Simulation summary

GaAlO3 (Pnma)
functional: MACE-MPA-0 (machine-learned potential)
ΔE relative to R3: 84.77 meV/atom

TiW (R-3m)
functional: rSCAN
remark: doubtful: it includes the strain energy of another functional's geometry
ΔE relative to R3: 235.0 meV/atom